First-principles data

r²SCAN predicts that TiNb2N3 [P4/mmm] (on the lattice of HfNb2N3) has a density of states N(E) averaged over approximately E_F ± 0.4 eV of 0.505 states/eV per atom.

r²SCAN predicts that MgPdTe4 [P2_1/c] (biaxially strained by +0.5% in the (010) plane) has a density of states N(E) averaged over approximately E_F ± 0.4 eV of 0.431 states/eV per atom.